DD-PBE0 on HSE06 geometries gives Be on B's site next to a vacancy of N in BN (space group F-43m) (charge +1, spin 1/2, about C3v symmetry, nucleus: B with 4 N at 1.55 to 1.57 Å, 2.57 Å from the atom with the most spin, mean of 3 alike, the higher in isotropic coupling's size of 2 such) an isotropic ¹¹B hyperfine coupling constant of 3.29 MHz, a ¹¹B anisotropic hyperfine constant b (A∥ = a + 2b) of 0.73 MHz and a Voronoi spin population of the atom of 0.004 electrons.